Calculated properties

GeSiCSn (R3m), +2% [0001] uniaxial strain by MACE-MPA-0 (machine-learned potential) → E_strained − E_unstrained 3.033 meV atom⁻¹, uniaxial stress (+ tensile, − compressive) 2.489 GPa
HfVN2F2 (Pm), +0.75% shear strain between [100] and [010] by PET-OMat-S (machine-learned potential) → E_strained − E_unstrained 0.086 meV atom⁻¹, shearing stress (τ) 0.323 GPa
LaPd2Sb2 (P4/nmm), +2.25% shear deformation between [110] and [001] by PET-OMAD-S (machine-learned potential) (remark: doubtful: the cells may differ in a second way, such as a distortion that only some of them made, so their differences needn't come from the stated change) → E_strained − E_unstrained -0.657 meV atom⁻¹, shearing stress (τ) 0.368 GPa
ordered In0.25Ga0.5Al0.25As (R3m), -1% [0001] uniaxial strain by PBE → E_strained − E_unstrained 0.911 meV atom⁻¹, uniaxial stress (+ tensile, − compressive) -1.109 GPa
ditungsten nitride (P-31m), (0001)-plane biaxial strain: +1% by PET-OMat-S (machine-learned potential) → E_strained − E_unstrained 2.208 meV atom⁻¹, average in-plane normal stress (+ tensile, − compressive) 2.713 GPa
Ge2SnSiO8 (Immm), -2.4% biaxial strain in the (010) plane, other dimensions held by rigid-ion Morse (force field) → E_strained − E_unstrained 24.60 meV atom⁻¹, average in-plane normal stress (+ tensile, − compressive) -17.77 GPa
tungsten disulphide (P6_3/mmc), biaxially strained by -3% in the (0001) plane, cell otherwise fixed by PET-OMat-S+D3(BJ) (machine-learned potential) → E_strained − E_unstrained 29.74 meV atom⁻¹, average in-plane normal stress (+ tensile, − compressive) -9.643 GPa
Y3C2Br (P-3m1), +0.75% biaxial strain in the (0001) plane by PET-OMat-S (machine-learned potential) → E_strained − E_unstrained 1.337 meV atom⁻¹, average in-plane normal stress (+ tensile, − compressive) 1.439 GPa
ordered ZnS0.5Se0.5 (P-4m2), biaxially strained by +2.25% in the (001) plane, cell otherwise fixed by Stillinger-Weber (force field) → E_strained − E_unstrained 11.52 meV atom⁻¹, average in-plane normal stress (+ tensile, − compressive) 3.678 GPa
In3GaN4 (Pm), -0.75% biaxial strain in the (001) plane by CHGNet 0.3.0+D3(BJ) (machine-learned potential) → E_strained − E_unstrained 0.755 meV atom⁻¹, average in-plane normal stress (+ tensile, − compressive) -1.111 GPa
TiSiS2 (Pmm2), +1.5% uniaxial strain along [100] by LDA (remark: doubtful: it includes the strain energy of another functional's geometry) → E_strained − E_unstrained 2.184 meV atom⁻¹
yttria (R-3c), biaxially strained by +1.5% in the (0001) plane, cell otherwise fixed by PBEsol → E_strained − E_unstrained 7.986 meV atom⁻¹, average in-plane normal stress (+ tensile, − compressive) 5.714 GPa